{"formula": "the gas-phase dissociative electron attachment e⁻ + LaH(NMe2)2 → LaH(NMe2) + NMe2⁻", "xc": "ωB97M-V//ωB97X-D3(BJ)", "remark": "not checked against measurements", "thermochemical threshold energy at 0 K [eV]": 3.15}
{"formula": "gas-phase dissociative electron attachment e⁻ + Ta(NEt)I3 → Ta(NEt)I2⁻ + I", "xc": "CCSD(T)//ωB97X-D3(BJ)", "remark": "not checked against measurements; a ground state's spin is unsure", "thermochemical threshold energy at 0 K [eV]": 1.91}
{"formula": "gas-phase dissociative electron attachment e⁻ + RhCp(vtms) → Rh(vtms) + Cp⁻", "case": "vtms: vinyltrimethylsilane", "xc": "r²SCAN-D4//ωB97X-D3(BJ)", "remark": "not checked against measurements", "thermochemical threshold energy at 0 K [eV]": 1.94}
{"formula": "gas-phase dissociative ionization e⁻ + LaH(NMe2)2 → La(NMe2)2 + H⁺ + 2 e⁻", "xc": "CCSD(T)//ωB97X-D3(BJ)", "remark": "not checked against measurements", "thermochemical threshold energy at 0 K [eV]": 16.45}